Calculated properties

## Mn3RhSe6 [R3, #146], (01-12) facet, Se-terminated, with Se and 2 Mn beneath and, on the other side, terminated by 2 Se, with MnRh beneath
r2SCAN results
mean surface energy: 0.45 J/m²
mean tensile surface stress averaged over directions: 0.9 N/m

## HgBeS2 [I-42d], S on Hg's site
r2SCAN with HSE06 band edges results
emission width at 300 K (hole capture at charge -1): 0.53 eV

## YMoC2 [Pnma], dilute Al solute
r2SCAN results
remark: it replaces Mo
heat of solution at saturation: 1.59 eV
change of volume: 0.6 Å³ per solute atom

## WO3 [P2_1/c, #14], Ni interstitial defect
DD-RSH-CAM results
remark: further charges may be stable
transition level above valence band (+3/+2): 1.31 eV
transition level below conduction band (+3/+2): 2.66 eV
transition level above valence band (+2/0): 2.85 eV
transition level below conduction band (+2/0): 1.11 eV